First-principles data

amorphous SiO2 surface with OH at an areal density of 4.1 nm⁻², adsorbed product of the step O-H* + (O)2SiCl2* → (O)3SiCl* + HCl (earlier: SiCl4 binds at O-H and loses Cl as HCl, then the grafted group loses Cl as HCl to another O-H), coverage 0.69 × 10¹⁴ cm⁻² by r²SCAN on r²SCAN+rVV10 geometries (remark: one small patch, and a learned potential made the glass; the surface is metastable, as it has a lower form; the product may have lower forms) => adsorbate-induced vacuum level shift relative to the adsorbate-free surface 0.04 eV